Computed values

As measured, unstrained SiO2 (amorphous, fused silica) has a band gap of 9.0 eV (298 K). DD-RSH-CAM gives SiO2 [P2_1/c, no. 14] ((100) plane strained biaxially by -1.5%) a calculated band gap of 11.0 eV.
HSEsol predicts that β-Zn2V2O7 ((001) plane strained biaxially by -1.5%) has a calculated band gap of 3.8 eV.
HSE06+D3(BJ) predicts that Ti2ZrSeTe5 [P3m1, no. 156] (in the Hf2ZrSeTe5 lattice) has a calculated band gap of 0.0 eV.
HSE06+D3(BJ) gives Nb3VO10 [Pm, no. 6] a calculated band gap of 3.2 eV.
HSE06 predicts that Cu4Ca2SiGeS8 [Amm2, no. 38] has a calculated band gap of 2.6 eV.
HSE06 gives Al2PSb [I-42d, no. 122] (uniaxial [100] strain of -2.4%, laterally clamped) a calculated band gap of 1.8 eV.
HSE06 gives Mg4Zn4S7Se [P3m1] (-3% biaxial strain in the (10-10) plane) a calculated band gap of 3.1 eV.
In the lab, In3Se4 (phase not stated) shows an optical gap of 0.55 eV (approximate, self-doped n-type). rVV10 predicts that In3Se4 [R-3m, no. 166] (uniaxial strain ∥ [1-100]: -1.2%) has a calculated band gap of 0.0 eV.